Calculated properties

Crystal; Method; Remark; Result
glassy GeSiSbSe (atomic ratio Ge:Si:Sb:Se = 11:5:9:75); r²SCAN with HSE06's shift; a learned potential made the glass; refractive index at 1550 nm 2.596
glassy In–Zn–Zr–Hf–O (12.6 at.% In, 11.8 at.% Zn, 9.1 at.% Zr, 5.9 at.% Hf and 60.6 at.% O); r²SCAN+rVV10; a learned potential made the glass; "density 6.718 g/cm³; Young's modulus 117 GPa; mean coordination of the cations 5.54; mean bond length 2.101 Å; formation energy -2.57 eV/atom"
glassy GeAsSbTeSe (atomic ratio Ge:As:Sb:Te:Se = 11.5:24:23:11.2:30.3); HSE06 hybrid DFT; a learned potential made the glass; calculated gap without tail states 1.63 eV
glassy Hf–La–O–N (23.9 at.% Hf, 14.6 at.% La, 44.9 at.% O and 16.6 at.% N); r²SCAN with HSE06's shift; a learned potential made the glass; "calculated Tauc gap 3.68 eV; refractive index at 633 nm 2.263"
amorphous Si67Al33 oxynitride with 39% N; r²SCAN with HSE06's shift; a learned potential made the glass; "calculated Tauc gap 5.14 eV; refractive index at 633 nm 1.757"
glassy Si–Sr–Ca–O (22.8 at.% Si, 12.7 at.% Sr, 3.1 at.% Ca and 61.4 at.% O); r²SCAN with HSE06's shift; a learned potential made the glass; "calculated Tauc gap 6.15 eV; refractive index at 633 nm 1.613"
glassy Ti–Hf–Lu–Y–O (11.4 at.% Ti, 10 at.% Hf, 10 at.% Lu, 4.3 at.% Y and 64.3 at.% O); r²SCAN with HSE06's shift; a learned potential made the glass; "calculated Tauc gap 4.49 eV; refractive index at 633 nm 2.133"
amorphous Ge37Se34Te29; r²SCAN with HSE06's shift; "a learned potential made the glass; this method failed a lab check: Tauc gap, between like materials"; calculated Tauc gap 0.928 eV
glassy Hf–Zr–O–N (30.8 at.% Hf, 7.7 at.% Zr, 30.8 at.% O and 30.8 at.% N); r²SCAN with HSE06's shift; a learned potential made the glass; "calculated Tauc gap 3.08 eV; refractive index at 633 nm 2.524"
glassy GeTeS (atomic ratio Ge:Te:S = 5:65:30); r²SCAN with HSE06's shift; a learned potential made the glass; refractive index at 1550 nm 4.049
melt-quenched amorphous MoIrZr (atomic ratio Mo:Ir:Zr = 63:26:11); r2SCAN meta-GGA; a learned potential made the glass; "density 12.24 g/cm³; mean coordination 12.6; mean bond length 2.877 Å; formation energy -0.0294 eV/atom"
glassy Si–O–N (38.7 at.% Si, 28.8 at.% O and 32.5 at.% N); r2SCAN meta-GGA; a learned potential made the glass; static dielectric constant 6.31
amorphous Al39Hf32Zr20La9 oxide; r²SCAN+rVV10; a learned potential made the glass; "density 6.223 g/cm³; Young's modulus 137 GPa; mean coordination of the cations 5.78; mean bond length 2.065 Å; formation energy -3.54 eV/atom"
glassy SbTeS (atomic ratio Sb:Te:S = 40:52:8); r²SCAN with HSE06's shift; a learned potential made the glass; refractive index at 1550 nm 4.809
glassy SiSeS (atomic ratio Si:Se:S = 40:52:8); r²SCAN with HSE06's shift; "a learned potential made the glass; this method failed a lab check: Tauc gap, between like materials"; calculated Tauc gap 2.38 eV
glassy GeTeSeS (atomic ratio Ge:Te:Se:S = 15:37:38:10); r²SCAN with HSE06's shift; a learned potential made the glass; refractive index at 1550 nm 3.302